Ag5AuIn2 in I4/mmm
functional: optB88-vdW
E_form: -0.05 eV atom⁻¹